| Crystal | Space group | Functional | Finite-temperature volume V at room temperature (DFT-PBEsol, vibrations included) [Å³/atom] |
|---|---|---|---|
| DyIrSi2 | Cmcm | PBEsol, at 300 K with vibrations | 17.66 |